We ran r2SCAN meta-GGA on an O atom (bonded to 1 In, 2 Ga and 1 Zn; 2.91 Å from the defect) at interstitial H (charge -1; as H on metal; nearest metals In at 1.8 Å, Zn at 2.0 Å, In at 2.2 Å, In at 2.7 Å and Zn at 2.8 Å) in amorphous InGaZnO4 (remark: such values missed their lab check; a learned potential made the glass; usually not the lowest form at this charge) and found that its NQCC C_Q for ¹⁷O is 3.83 MHz and its η (EFG) is 0.48.

When an O atom (bonded to 3 Ga; 3.44 Å from the defect) at an O vacancy (charge 0; the missing O was bonded to 3 Ga; nearest metals Ga at 1.5 Å, Ga at 1.6 Å, Ga at 2.2 Å, Ga at 3.4 Å and Ga at 3.5 Å) in a-Ga2O3 is calculated with LAK on r²SCAN geometries (remark: such values missed their lab check; a learned potential made the glass), the NQCC C_Q for ¹⁷O is 5.37 MHz.

We ran r2SCAN meta-GGA on an O atom (bonded to 2 In and 1 Zn at 1.93 to 2.13 Å) in amorphous In-Zn oxide (In:Zn = 1:1) (defect-free, quenched sample 1) (remark: such values missed their lab check; a learned potential made the glass) and found that its NQCC C_Q for ¹⁷O is 3.99 MHz and its η (EFG) is 0.69.

We ran r2SCAN meta-GGA on an O atom (bonded to 1 In, 1 Ga and 1 Zn at 1.85 to 2.06 Å) in amorphous InGaZnO_x (In/Ga/Zn molar ratio 10/1/1) (non-defective cell, melt-quench realization 4) (remark: such values missed their lab check; a learned potential made the glass) and found that its NQCC C_Q for ¹⁷O is 5.50 MHz and its η (EFG) is 0.25.

We ran LAK on r²SCAN geometries on an O atom (bonded to 1 In and 2 Ga; 3.29 Å from the defect) at an O vacancy holding one H (charge +1; as H on metal; the missing O was bonded to 2 In and 1 Zn; nearest metals In at 2.0 Å, Zn at 2.1 Å, In at 2.1 Å, Ga at 3.5 Å and In at 3.5 Å) in amorphous InGaZnO_x (In/Ga/Zn molar ratio 4/2/3) (remark: such values missed their lab check; a learned potential made the glass) and found that its NQCC C_Q for ¹⁷O is 3.60 MHz.

When an O atom (bonded to 4 Ga; to 3 Ga without the defect; 2.08 Å from the defect) at an O vacancy (charge +2; the missing O was bonded to 3 Ga; nearest metals Ga at 1.8 Å, Ga at 2.1 Å, Ga at 2.3 Å, In at 2.8 Å and Ga at 3.3 Å) in amorphous InGaZnO_x (In/Ga/Zn molar ratio 1/4/1) is calculated with HSE06 on r²SCAN geometries (remark: such values missed their lab check; a learned potential made the glass; includes a lasting rearrangement of the glass), the NQCC C_Q for ¹⁷O is -1.71 MHz.

When an O atom (bonded to 1 Ga and 2 Zn; 2.88 Å from the defect) at interstitial H (charge +1; as a hydroxyl; nearest metals Ga at 2.4 Å, Zn at 2.4 Å, Zn at 2.6 Å, Ga at 3.2 Å and Zn at 3.4 Å) in amorphous In-Ga-Zn oxide (In:Ga:Zn = 1:3:6) is calculated with r2SCAN meta-GGA (remark: such values missed their lab check; a learned potential made the glass), the NQCC C_Q for ¹⁷O is 4.86 MHz and the η (EFG) is 0.04.

We ran r2SCAN meta-GGA on an O atom (bonded to 2 In and 1 Zn; 3.10 Å from the defect) at interstitial H (charge +1; as a hydroxyl; nearest metals Ga at 2.4 Å, In at 2.5 Å, Ga at 2.7 Å, Ga at 2.8 Å and In at 3.2 Å) in amorphous In-Ga-Zn oxide (In:Ga:Zn = 2:2:1) (remark: such values missed their lab check; a learned potential made the glass) and found that its NQCC C_Q for ¹⁷O is 5.60 MHz and its η (EFG) is 0.23.

We ran r2SCAN meta-GGA on an O atom (bonded to 2 In, 1 Ga and 1 Zn; 3.90 Å from the defect) at an O vacancy (charge +2; the missing O was bonded to 3 In and 1 Zn; nearest metals In at 2.3 Å, In at 2.3 Å, Zn at 2.6 Å, In at 2.6 Å and In at 3.7 Å) in amorphous InGaZnO_x (In/Ga/Zn molar ratio 5/1/3) (remark: such values missed their lab check; a learned potential made the glass) and found that its NQCC C_Q for ¹⁷O is -2.81 MHz and its η (EFG) is 0.33.

We ran r2SCAN meta-GGA on an O atom (bonded to 2 In and 1 Ga; 3.48 Å from the defect) at interstitial H (charge +1; as a hydroxyl; nearest metals Ga at 2.4 Å, In at 2.5 Å, Ga at 2.5 Å, In at 2.5 Å and In at 2.6 Å) in indium gallium oxide (amorphous, 3 In per 1 Ga) (remark: such values missed their lab check; a learned potential made the glass; the structure isn't a minimum in HSE06) and found that its NQCC C_Q for ¹⁷O is 5.48 MHz and its η (EFG) is 0.24.

We ran r2SCAN meta-GGA on an O atom (bonded to 1 In and 2 Ga; 2.64 Å from the defect) at interstitial H (charge +1; as a hydroxyl; nearest metals Ga at 2.4 Å, Ga at 2.4 Å, Zn at 2.4 Å, Ga at 2.7 Å and Zn at 2.9 Å) in amorphous InGaZnO_x (In/Ga/Zn molar ratio 1/2/1) (remark: such values missed their lab check; a learned potential made the glass) and found that its NQCC C_Q for ¹⁷O is 7.03 MHz and its η (EFG) is 0.10.

We ran r2SCAN meta-GGA on an O atom (bonded to 2 In and 1 Ga; 2.37 Å from the defect) at an O vacancy holding one H (charge +1; as H on metal; the missing O was bonded to 4 In; nearest metals In at 2.2 Å, In at 2.3 Å, In at 2.4 Å, In at 2.5 Å and In at 3.7 Å) in indium gallium oxide (amorphous, 1 In per 1 Ga) (remark: such values missed their lab check; a learned potential made the glass) and found that its NQCC C_Q for ¹⁷O is 4.97 MHz and its η (EFG) is 0.24.

We ran LAK on r²SCAN geometries on an O atom (bonded to 2 In and 1 Ga; 3.06 Å from the defect) at an O vacancy holding two H (charge 0; as two H on metals; the missing O was bonded to 4 In; nearest metals In at 1.9 Å, In at 2.2 Å, In at 2.4 Å, In at 2.4 Å and Ga at 3.4 Å) in amorphous InGaZnO_x (In/Ga/Zn molar ratio 3/1/2) (remark: such values missed their lab check; a learned potential made the glass) and found that its NQCC C_Q for ¹⁷O is 3.61 MHz.

When an O atom (bonded to 1 Ga and 3 Zn; 2.54 Å from the defect) at interstitial H (charge +1; as a hydroxyl; nearest metals Ga at 2.5 Å, Zn at 2.6 Å, Zn at 2.6 Å, Ga at 2.7 Å and In at 2.7 Å) in amorphous InGaZnO_x (In/Ga/Zn molar ratio 1/1/2) is calculated with HSE06 on r²SCAN geometries (remark: such values missed their lab check; a learned potential made the glass), the NQCC C_Q for ¹⁷O is -1.29 MHz.

When an O atom (bonded to 4 Zn at 1.93 to 1.98 Å) in amorphous In-Ga-Zn oxide (In:Ga:Zn = 1:1:4) (defect-free, quenched sample 2) is calculated with r²SCAN with semicore states (remark: such values missed their lab check; a learned potential made the glass), the NQCC C_Q for ¹⁷O is -2.28 MHz.

When an O atom (bonded to 2 In and 1 Ga at 1.85 to 2.17 Å) in amorphous InGaZnO_x (In/Ga/Zn molar ratio 4/1/1) (non-defective cell, melt-quench realization 4) is calculated with HSE06 on r²SCAN geometries (remark: such values missed their lab check; a learned potential made the glass), the NQCC C_Q for ¹⁷O is 5.31 MHz.

We ran r2SCAN meta-GGA on an O atom (bonded to 2 Ga and 1 Zn; 2.68 Å from the defect) at interstitial H (charge +1; as a hydroxyl; nearest metals Ga at 2.4 Å, In at 2.5 Å, Zn at 2.6 Å, In at 2.6 Å and Zn at 3.0 Å) in amorphous InGaZnO_x (In/Ga/Zn molar ratio 2/1/1) (remark: such values missed their lab check; a learned potential made the glass; the sign means little, as η is near 1) and found that its NQCC C_Q for ¹⁷O is -4.70 MHz and its η (EFG) is 0.90.

We ran LAK on r²SCAN geometries on an O atom (bonded to 2 In, 1 Ga and 1 Zn at 1.99 to 2.18 Å) in amorphous InGaZnO_x (In/Ga/Zn molar ratio 1/3/2) (non-defective cell, melt-quench realization 3) (remark: such values missed their lab check; a learned potential made the glass) and found that its NQCC C_Q for ¹⁷O is -2.41 MHz.

When an O atom (bonded to 2 In and 1 Ga at 1.89 to 2.13 Å) in amorphous In-Ga-Zn oxide (In:Ga:Zn = 2:3:1) (defect-free, quenched sample 1) is calculated with HSE06 on r²SCAN geometries (remark: such values missed their lab check; a learned potential made the glass), the NQCC C_Q for ¹⁷O is 5.38 MHz.